We ran DFT (PBEsol) on monoclinic Mg2CdHgSe4 (#8) and found that its E_f is -0.80 eV per atom.
We ran HISS on the (010) surface plane of orthorhombic Sb4Se3Te3 (#71) (d_slab = 6.0 Å) (remark: doubtful) and found that its density of states within about 0.2 eV of the Fermi energy is 0.566 states/eV per atom.
We ran BEEF-vdW on the (101) surface plane of tetragonal MnAu4Ag (#123) (d_slab = 9.4 Å) (remark: not the ground state) and found that its magnetic moment per atom is 0.71 μB/atom.
When neutral antisite Au on the Pt sublattice (Au_{Pt}) in rhombohedral Mg4Pt2PdAu (#166) (pure-element reservoirs, 32-atom supercell) is calculated with r2SCAN meta-GGA, the ΔE_f is 0.59 eV.
When the (111) surface plane of cubic Cs2HfBr6 (d_slab = 6.2 Å) is calculated with DFT-LDA, the VBM depth below vacuum is 6.52 eV.
We ran r2SCAN+SOC on the (001) surface of AuAlS2 (C2/c) (14.6 Å film) and found that its electron affinity (EA) is 4.02 eV.
When the (10-10) surface of Pd2AuZn6 (P-62m) (6.4 Å film) is calculated with DFT (PBEsol), the γ_surf is 1.33 J/m².
We ran HISS on a sheet of Nb2Mo2S3Se5 (Cm) (2 layers) (remark: doubtful) and found that its VBM depth below vacuum is 6.35 eV.